Formula; Symmetry; Functional; Lowest zone-center optical phonon frequency (negative if imaginary) [1/cm]
TiSiC2; R3m; PET-OMat-S (machine-learned potential); 152.1